| compound | symmetry | measured | theory | remark | formation energy [eV per atom] |
|---|---|---|---|---|---|
| GeSe | P6<sub>3</sub>mc | GeSe (Pnma): formation enthalpy -50.3 kJ/mol, or -0.261 eV/atom (298.15 K, fluorine combustion calorimetry) | TM | doubtful: it includes the strain energy of another functional's geometry | 0.00 |